Computed values

Crystal & Case & Theory & Remark & Result \\
\hline
initially clean NiSi(010) (Pnma setting, b the shortest axis) after adsorption of 0.9 O/nm² & reaction 1/2 O2(g) → O(surface), A = 1.13 nm² per surface cell & RPBE//r2SCAN+rVV10 & not checked against measurements; a rebuilt layer, which a real surface needn't reach; the starting surface has a lower form & coverage-averaged reaction energy, 0 → this coverage -3.00 eV \\
29.8 O/nm² adsorbed on the initially bare 4H-SiC (11-20) surface & reaction O(g) → O(surface), A = 1.07 nm² per surface cell & rev-vdW-DF2//r2SCAN+rVV10 & r2SCAN+rVV10 missed its lab check on metals; a rebuilt layer, which a real surface needn't reach & coverage-averaged reaction energy, 0 → this coverage -6.46 eV \\
Ir(111), with a quarter layer of O in fcc hollows (2×2), after adsorbing 23.6 F per nm² & reaction F(g) → F(surface), 1.02 nm² cell & rev-vdW-DF2//r2SCAN+rVV10 & r2SCAN+rVV10 missed its lab check; a rebuilt layer, which a real surface needn't reach & coverage-averaged reaction energy, 0 → this coverage -3.10 eV \\
hydroxylated MgO(111) surface (13.1 bridging OH per nm²) after substitution of 13.1 OH per nm² with F & reaction OH(surface) + HF(g) → F(surface) + H2O(g), A = 0.92 nm² per surface cell & (RPA+rSE)@PBEsol//r2SCAN+rVV10 & not checked against measurements & coverage-averaged reaction energy, 0 → this coverage -0.69 eV \\
initially bare Ge(100), with buckled dimers (p(2×2)), after adsorbing 0.8 S per nm² & reaction S(g) → S(surface), 1.28 nm² cell & rev-vdW-DF2//r2SCAN+rVV10 & r2SCAN+rVV10 missed its lab check on metals & coverage-averaged reaction energy, 0 → this coverage -3.87 eV \\
initially bare GaN(10-10), after replacing 6.1 N per nm² by 3 F each & reaction N(surface) + 3 HF(g) → 3 F(surface) + NH3(g), A = 0.99 nm² per surface cell & r2SCAN+rVV10 & not checked against measurements; a rebuilt layer, which a real surface needn't reach & coverage-averaged reaction energy, 0 → this coverage -3.37 eV; ΔE_r averaged over the coverage interval starting at 4.1 nm⁻² and ending at this coverage -2.78 eV \\
pristine m-WO3(001) after substitution of S for 1.8 O/nm² & reaction O(surface) + 1/2 S2(g) → S(surface) + 1/2 O2(g), A = 1.08 nm² per surface cell & r2SCAN+rVV10 & not checked against measurements & coverage-averaged reaction energy, 0 → this coverage 1.78 eV \\
initially unpassivated tungsten (110) surface with iodine adsorbed to an areal density of 3.5 atoms/nm² & reaction HI(g) → I(surface) + 1/2 H2(g), A = 0.85 nm² per surface cell & rev-vdW-DF2//r2SCAN+rVV10 & r2SCAN+rVV10 missed its lab check & coverage-averaged reaction energy, 0 → this coverage -2.47 eV \\
initially unpassivated gold (100) surface with iodine adsorbed to an areal density of 0.7 atoms/nm² & reaction 1/2 I2(g) → I(surface), A = 1.34 nm² per surface cell & RPBE//r2SCAN+rVV10 & r2SCAN+rVV10 missed its lab check & coverage-averaged reaction energy, 0 → this coverage -0.75 eV \\
restructured form of adsorbate-free C54-TiSi2(001) after adsorbing 7.7 O per nm² & reaction H2O(g) → O(surface) + H2(g), A = 1.57 nm² per surface cell & rev-vdW-DF2//r2SCAN+rVV10 & not checked against measurements; a rebuilt layer, which a real surface needn't reach & coverage-averaged reaction energy, 0 → this coverage -1.63 eV \\
initially bare tetragonal SrTiO3(001), TiO2-ended, after replacing 5.0 O per nm² by S & reaction O(surface) + 1/2 S2(g) → S(surface) + 1/2 O2(g), A = 1.21 nm² per surface cell & rev-vdW-DF2//r2SCAN+rVV10 & not checked against measurements; a rebuilt layer, which a real surface needn't reach & coverage-averaged reaction energy, 0 → this coverage 1.67 eV \\
initially clean diamond(100)-(2×1) with symmetric dimers after adsorption of 7.9 Cl atoms per nm² & reaction HCl(g) → Cl(surface) + 1/2 H2(g), A = 1.01 nm² per surface cell & r2SCAN+rVV10 & this method missed its lab check on metals; r2SCAN+rVV10's magnetism here may be an artefact & coverage-averaged reaction energy, 0 → this coverage -1.21 eV \\
initially bare rutile SnO2(110), after replacing 3.1 O per nm² by S & reaction O(surface) + H2S(g) → S(surface) + H2O(g), A = 1.29 nm² per surface cell & HSE06//r2SCAN+rVV10 & not checked against measurements; sensitive to the slab's thickness & coverage-averaged reaction energy, 0 → this coverage -0.56 eV; ΔE_r averaged over the coverage interval starting at 2.3 nm⁻² and ending at this coverage -0.18 eV \\
initially bare ZrN(100), after adsorbing 7.2 Cl per nm² & reaction 1/2 Cl2(g) → Cl(surface), 0.84 nm² cell & RPBE//r2SCAN+rVV10 & not checked against measurements & coverage-averaged reaction energy, 0 → this coverage -2.36 eV; ΔE_r averaged over the coverage interval starting at 4.8 nm⁻² and ending at this coverage -1.76 eV \\
initially bare bixbyite Y2O3(111), after replacing 9.3 O per nm² by S & reaction O(surface) + H2S(g) → S(surface) + H2O(g), 1.94 nm² cell & rev-vdW-DF2//r2SCAN+rVV10 & not checked against measurements; a rebuilt layer, which a real surface needn't reach & coverage-averaged reaction energy, 0 → this coverage 0.25 eV; ΔE_r averaged over the coverage interval starting at 6.2 nm⁻² and ending at this coverage 0.41 eV \\
initially bare InP(110), after adsorbing 2.7 Cl per nm² & reaction Cl(g) → Cl(surface), 1.47 nm² cell & r2SCAN+rVV10 & this method missed its lab check on metals; a rebuilt layer, which a real surface needn't reach & coverage-averaged reaction energy, 0 → this coverage -3.37 eV \\
initially bare rutile GeO2(110), after replacing 5.6 O per nm² by 2 Cl each & reaction O(surface) + Cl2(g) → 2 Cl(surface) + 1/2 O2(g), 1.07 nm² cell & HSE06//r2SCAN+rVV10 & not checked against measurements; a rebuilt layer, which a real surface needn't reach; sensitive to the slab's thickness & coverage-averaged reaction energy, 0 → this coverage -0.14 eV \\
reconstructed, F-bearing fluorinated wurtzite ZnO(10-10) after substitution of F for O (4.5 O sites per nm², 2 F per site) & reaction O(surface) + 2 HF(g) → 2 F(surface) + H2O(g), A = 1.34 nm² per surface cell & rev-vdW-DF2//r2SCAN+rVV10 & not checked against measurements; a rebuilt layer, which a real surface needn't reach & coverage-averaged reaction energy, 0 → this coverage -0.83 eV \\
clean (110) surface of GaAs following HCl adsorption to a coverage of 8.9 molecules/nm² & reaction HCl(g) → HCl(surface, split or whole), A = 1.35 nm² per surface cell & HSE06//r2SCAN+rVV10 & r2SCAN+rVV10 missed its lab check on metals; a rebuilt layer, which a real surface needn't reach & coverage-averaged reaction energy, 0 → this coverage -0.71 eV; ΔE_r averaged over the coverage interval starting at 6.7 nm⁻² and ending at this coverage -0.32 eV \\
initially unpassivated rhodium (100) surface with sulfur adsorbed to an areal density of 0.9 atoms/nm² & reaction H2S(g) → S(surface) + H2(g), A = 1.15 nm² per surface cell & RPBE//r2SCAN+rVV10 & r2SCAN+rVV10 missed its lab check & coverage-averaged reaction energy, 0 → this coverage -2.33 eV \\
CoSi2(111) (Si/Co/Si trilayer termination) + 12.8 Cl/nm² (adsorbed on the bare surface) & reaction Cl(g) → Cl(surface), A = 1.10 nm² per surface cell & rev-vdW-DF2//r2SCAN+rVV10 & not checked against measurements; a rebuilt layer, which a real surface needn't reach & coverage-averaged reaction energy, 0 → this coverage -3.12 eV \\
initially unpassivated ruthenium (0001) surface with iodine adsorbed to an areal density of 5.3 atoms/nm² & reaction I(g) → I(surface), A = 0.76 nm² per surface cell & rev-vdW-DF2//r2SCAN+rVV10 & r2SCAN+rVV10 missed its lab check & coverage-averaged reaction energy, 0 → this coverage -3.63 eV \\
initially unpassivated In0.5Ga0.5As(110) with chlorine adsorbed to an areal density of 2.7 atoms/nm² & reaction HCl(g) → Cl(surface) + 1/2 H2(g), A = 1.46 nm² per surface cell & RPBE//r2SCAN+rVV10 & r2SCAN+rVV10 missed its lab check on metals; a rebuilt layer, which a real surface needn't reach; the alloy is an ordered stand-in & coverage-averaged reaction energy, 0 → this coverage -0.67 eV \\
initially unpassivated silver (111) surface with oxygen adsorbed to an areal density of 1.2 atoms/nm² & reaction H2O(g) → O(surface) + H2(g), A = 0.86 nm² per surface cell & r2SCAN+rVV10 & this method missed its lab check & coverage-averaged reaction energy, 0 → this coverage 1.82 eV \\